| Compound | System | Theory | Remark | Result |
|---|---|---|---|---|
| SiO<sub>2</sub>(101) surface in the α-cristobalite phase with a silanol number of 4.9 OH/nm² (single silanols) | etch step (*O)SiF3 + FNO(g) → *ONO + SiF4(g) (FNO breaking the last Si-O back bond; once the site has reacted with 2 HF), 1.63 nm² supercell | r2SCAN+rVV10 | - | change in zero-point energy upon adsorption, before reaction 0.04 eV; zero-point energy correction to the reaction energy from separated reactants to separated products 0.01 eV |
| hydroxylated m-HfO<sub>2</sub>(-111) surface with terminal OH, bridging OH and H<sub>2</sub>O coverages of 2.3, 2.3 and 2.3 nm⁻² | C atom (in C2H6Al; bonded to 3 H and Al; C-Al 1.98 Å) of the adsorbed product of the step O-H* + AlMe3 → O-AlMe2* + CH4, at a coverage of 0.76/nm² | r2SCAN+rVV10 | the product may have lower forms | shortest C-H bond distance 1.09 angstrom; C-H bond length (max) 1.10 angstrom; height h above the top non-H atom of the adsorbate-free slab 1.3 angstrom |